First-principles data

AlN, Au(Al), charge 0, spin 1, about C1 symmetry, nucleus: N with 3 Al at 1.86 to 1.89 Å and 1 Au at 2.18 Å, 2.18 Å from the atom with the most spin by PBEsol on HSE06 geometries -> ¹⁴N isotropic hyperfine coupling constant 8.45 MHz, dipolar hyperfine coupling T of ¹⁴N (A∥ = A_iso + 2T) 7.98 MHz, quadrupolar coupling constant C_Q for nitrogen-14 3.69 MHz, N↑ − N↓ in the atom's Voronoi cell 0.347 electrons